Calculations on an N atom (bonded to 2 C and Si, and to Si of the surface; N-C 1.51 to 1.52 Å, N-Si 1.93 Å, N-surface Si 1.86 Å) of intact adsorbed SiH2(NEt2)2 on bare β-Si3N4(0001) (coverage 0.67 per nm²) with r2SCAN on r2SCAN+rVV10 geometries (remark: the surface is metastable, as it has a lower form; partly dissociated, with a bond stretched by over 18%; at best metastable, as a reacted form is lower) yield a ground-state partial charge on N from Bader analysis of -1.58 e, a Bader charge of N with the core hole (hole charge included) of -1.38 e and a core-hole-induced increase in the adsorbate's Bader electron count (overestimates CT) of 0.20.
Calculations on a surface N atom (bonded to 3 Al, and to C of the adsorbate; level with the adsorbate-free surface's top heavy atom) beside intact adsorbed hexafluorobutadiene on AlN(10-10) (clean surface) (θ = 1.08 nm⁻²) with r2SCAN on r2SCAN+rVV10 geometries (remark: at best metastable, as a reacted form is lower) yield a ground-state partial charge on N from Bader analysis of -1.90 e and a Bader charge of N with the core hole (hole charge included) of -1.53 e.
With r2SCAN on r2SCAN+rVV10 geometries, we obtain for a surface N atom (bonded to 5 Ti, and to W of the adsorbate; level with the adsorbate-free surface's top heavy atom) beside intact adsorbed WCl5 on bare TiN(100) (coverage 0.86 per nm²) a ground-state partial charge on N from Bader analysis of -1.82 e and a Bader charge of N with the core hole (hole charge included) of -1.53 e.